Computed values

Calculations on one N2 molecule on free-standing monolayer h-BN with a triangular nine-atom hole (six B and three N) whose 9 rim atoms each carry one H (at the transition state for passing through) with r²SCAN+rVV10 (remark: a lower path may be missing; within the noise) yield a harmonic wavenumber of the guest with the sheet held still (3rd highest mode) of 85 cm-1, a harmonic wavenumber of the guest with the sheet held still (4th highest mode) of 63 cm-1, a harmonic wavenumber of the guest with the sheet held still (5th highest mode, negative if imaginary) of -15 cm-1 and an imaginary wavenumber along the path with the sheet held still of 37 cm-1.
Calculations on one H2O molecule + free-standing holey graphene (ten-atom vacancy of two fused rings, 8 rim atoms each decorated with a single H) (at the saddle point for passage through the sheet) with r²SCAN+rVV10 (remark: within the noise) yield a harmonic wavenumber of the guest with the sheet held still (8th highest mode, negative if imaginary) of -30 cm-1 and a real wavenumber along the path with the sheet held still of 39 cm-1.